ordered PbMo0.5W0.5O4 (I-4, tetragonal) by LDA (remark: doubtful: it includes the strain energy of another functional's geometry) → enthalpy of mixing ΔH_mix from the I41/a end members PbWO4 and PbMoO4 0.233 meV atom⁻¹